DFT (LDA) predicts that rutile TiO2–ZrO2 with (101) superlattice ordering (1 and 3 cation planes in turn, stress-free, space group Pc, the ideal rutile cell's axes, single domain at 0 K and fixed strain) (remark: the same calculation in r2SCAN+rVV10 missed its lab check; the cell is polar, so this may be a frozen ferroelectric's response; undoped rutile TiO2 comes out much too soft) has an average static permittivity ⟨εs⟩ of 41.5, an out-of-plane static dielectric constant of 41.4, an a-axis static dielectric constant of 38.4, a static dielectric tensor component εbb of 46.1 and a static dielectric constant along c of 40.1.
DFT (PBEsol) predicts that a (100) TiO2/ZrO2 SL (anatase) (3 and 1 cation planes in turn, stress-free, space group P21/m, the ideal anatase cell's axes, single domain at 0 K and fixed strain) (remark: the same calculation in r2SCAN+rVV10 missed its lab check) has an average static permittivity ⟨εs⟩ of 57.8, an out-of-plane static dielectric constant of 75.6, an a-axis static dielectric constant of 76.0, a static dielectric tensor component εbb of 68.2 and a static dielectric constant along c of 29.3.
hybrid DFT (HSE06) gives Gd,F-codoped t-Hf0.5Zr0.5O2 (P42/nmc) with 12.5% Gd on the cation sublattice and 6.25% F on the anion sublattice (σ = 0, single SQS configuration, Hf14Zr14Gd4O60F4) (remark: the same calculation in r2SCAN+rVV10 missed its lab check; the tetragonal cell is distorted, and is tetragonal only on average) a mean strain-clamped static permittivity, electronic plus ionic of 44.4, a smallest eigenvalue of the static εr tensor at zero strain change of 20.9, an intermediate principal low-frequency dielectric constant at constant strain, ionic plus electronic of 46.5 and a maximum principal static dielectric constant, strain-clamped of 65.9.
DFT (r2SCAN) gives tetragonal (P42/nmc) Hf0.5Zr0.5O2 with Ba on 6.25% of the cation sites and Nb on 12.5% of the cation sites (stress-free, one quasi-random Hf13Zr13Nb4Ba2O64 cell) (remark: the same calculation in r2SCAN+rVV10 missed its lab check; the tetragonal cell is distorted, and is tetragonal only on average; the cell is held, and may deform if free) a mean strain-clamped static permittivity, electronic plus ionic of 35.2, a smallest eigenvalue of the static εr tensor at zero strain change of 18.5, an intermediate principal low-frequency dielectric constant at constant strain, ionic plus electronic of 36.1 and a maximum principal static dielectric constant, strain-clamped of 51.0.
DFT (LDA) predicts that Ti-doped monoclinic Hf0.25Zr0.75O2 (P21/c) with 6.25% of cation sites substituted (σ = 0, single SQS configuration, Zr23Hf7Ti2O64) has a mean strain-clamped static permittivity, electronic plus ionic of 20.1, a smallest eigenvalue of the static εr tensor at zero strain change of 16.0, an intermediate principal low-frequency dielectric constant at constant strain, ionic plus electronic of 21.0 and a maximum principal static dielectric constant, strain-clamped of 23.2.
DFT (PBEsol) predicts that Sr,W-codoped polar orthorhombic HfO2 (Pca2₁) with 6.25% Sr and 6.25% W on the cation sites (σ = 0, single SQS configuration, Hf28Sr2W2O64) has a mean strain-clamped static permittivity, electronic plus ionic of 24.9, a static dielectric constant along the long a axis at fixed strain of 21.8, an ε22^S (static) of 27.9 and a static dielectric tensor component ε33 at fixed strain, with 3 along the polar axis c of 25.1.
DFT (PBEsol) gives rutile TiO2 with 1 Y for Ti and 1 V for Ti in 16 formula units (lowest arrangement found, stress-free, space group Cm, the ideal rutile cell's axes a ≤ b, single domain at 0 K and fixed strain) (remark: the same calculation in r2SCAN+rVV10 missed its lab check; the rutile cell can't hold a distortion that may lower it; the cell is polar, so this may be a frozen ferroelectric's response; its symmetry isn't settled; undoped rutile TiO2 comes out much too soft) an average static permittivity ⟨εs⟩ of 225, a lower bound on the static permittivity along a of 150, a lower bound on the static permittivity along b of 150 and a static dielectric constant along c of 303.
DFT (r2SCAN) gives Hf0.5Zr0.5O2 with the monoclinic P21/c structure and dual cation substitution by Zn (3.12%) and W (3.12%) (σ = 0, single SQS configuration, Hf15Zr15ZnWO64) a mean strain-clamped static permittivity, electronic plus ionic of 19.7, a smallest eigenvalue of the static εr tensor at zero strain change of 16.3, an intermediate principal low-frequency dielectric constant at constant strain, ionic plus electronic of 20.6 and a maximum principal static dielectric constant, strain-clamped of 22.3.
DFT (PBEsol) gives charge-compensated Tb-doped tetragonal Hf0.5Zr0.5O2 (P42/nmc) with Tb on 6.25% of cation sites and vacancies on 1.56% of O sites (σ = 0, single SQS configuration, Hf15Zr15Tb2O63) (remark: the same calculation in r2SCAN+rVV10 missed its lab check; functionals disagree widely) a mean strain-clamped static permittivity, electronic plus ionic of 49.4, a smallest eigenvalue of the static εr tensor at zero strain change of 22.6, an intermediate principal low-frequency dielectric constant at constant strain, ionic plus electronic of 56.4 and a maximum principal static dielectric constant, strain-clamped of 69.4.
DFT (PBEsol) predicts that Ba,Nb-codoped polar orthorhombic ZrO2 (Pca2₁) with 6.25% Ba and 12.5% Nb on the cation sites (σ = 0, single SQS configuration, Zr26Nb4Ba2O64) has a mean strain-clamped static permittivity, electronic plus ionic of 30.3, a static dielectric constant along the long a axis at fixed strain of 26.4, an ε22^S (static) of 33.8 and a static dielectric tensor component ε33 at fixed strain, with 3 along the polar axis c of 30.7.
r²SCAN+rVV10 with PBEsol's Born charges and ε∞ predicts that rock-salt MgO with 1 Ti and 2 Li on Mg sites in a 16-formula-unit supercell (lowest-energy arrangement found, stress-free, space group I4/mmm, pseudocubic axes with a ≤ b ≤ c, single domain at 0 K, clamped strain) (remark: this method missed its lab check; r2SCAN+rVV10 misses the rise in permittivity seen in real (Be,Mg)O films) has an average static permittivity ⟨εs⟩ of 12.7, an a-axis static dielectric constant of 12.7, a static dielectric tensor component εbb of 12.7 and a static dielectric constant along c of 12.7.
DFT (r2SCAN) gives t-ZrO2 (P42/nmc) doped with N and Cl at 1.56% and 1.56% of the anion positions, respectively (unstrained Zr32O62NCl supercell) (remark: the same calculation in r2SCAN+rVV10 missed its lab check; the tetragonal cell is distorted, and is tetragonal only on average; functionals disagree widely) a mean strain-clamped static permittivity, electronic plus ionic of 49.5, a smallest eigenvalue of the static εr tensor at zero strain change of 19.7, an intermediate principal low-frequency dielectric constant at constant strain, ionic plus electronic of 56.0 and a maximum principal static dielectric constant, strain-clamped of 72.8.